Computed values

CaSeO4 (Cmce), at 300 K by DFT-r2SCAN => cutoff frequency for 50% of the phonon heat transport 61 cm-1, cutoff frequency for 90% of the phonon heat transport 172 cm-1
La2ZnPtO6 (P2_1/c, monoclinic), at 300 K by DFT-r2SCAN => cutoff frequency for 50% of the phonon heat transport 53 cm-1, cutoff frequency for 90% of the phonon heat transport 151 cm-1
Mn3CrO6 (R-3, rhombohedral), at 300 K by r²SCAN+U => cutoff frequency for 50% of the phonon heat transport 70 cm-1, cutoff frequency for 90% of the phonon heat transport 208 cm-1
BaCuFeF7 (Cc), at 300 K by r²SCAN+U => cutoff frequency for 50% of the phonon heat transport 39 cm-1, cutoff frequency for 90% of the phonon heat transport 130 cm-1
SrLaAl3O7 (Cmm2, orthorhombic), at 600 K by DFT-r2SCAN => cutoff frequency for 50% of the phonon heat transport 62 cm-1, cutoff frequency for 90% of the phonon heat transport 413 cm-1
AgMnIn4S8 (R3m, rhombohedral), at 600 K by DFT-r2SCAN => cutoff frequency for 50% of the phonon heat transport 28 cm-1, cutoff frequency for 90% of the phonon heat transport 102 cm-1
trirutile Cr2TeO6, at 300 K by r²SCAN+U => cutoff frequency for 50% of the phonon heat transport 100 cm-1, cutoff frequency for 90% of the phonon heat transport 242 cm-1
Mn2Pt2O7 (Fd-3m, cubic), at 600 K by r²SCAN+U => cutoff frequency for 50% of the phonon heat transport 75 cm-1, cutoff frequency for 90% of the phonon heat transport 247 cm-1